According to ωB97X-D3(BJ), the transition state of the gas-phase ligand metathesis of RuH2(O)F2 with SiH4 yielding RuH3(O)F and SiH3F (on the singlet potential energy surface) has a d(Ru–F) of the breaking bond of 1.99 angstrom, a MBO(Ru–F) for the breaking bond of 0.48, a d(Si–H) of the breaking bond of 1.61 angstrom, a MBO(Si–H) for the breaking bond of 0.48, an incipient Ru–H bond distance of 1.78 angstrom and a Mayer's bond order for the nascent ruthenium-hydrogen bond of 0.42. According to ωB97X-D3(BJ), the transition state of the gas-phase ligand exchange RuHF4 + SiH4 → RuH2F3 + SiH3F (quartet path) has a d(Ru–F) of the breaking bond of 2.05 angstrom, a MBO(Ru–F) for the breaking bond of 0.40, a d(Si–H) of the breaking bond of 1.70 angstrom, a MBO(Si–H) for the breaking bond of 0.44, an incipient Ru–H bond distance of 1.82 angstrom and a Mayer's bond order for the nascent ruthenium-hydrogen bond of 0.49.